compound  space group  case  method  density of states within about 0.4 eV of the Fermi level [states/eV per atom]
Cs4AsI  R-3m, no. 166  neutral V(Cs) (next to 1 As), 24-atom simulation cell  GGA-PBEsol  0.866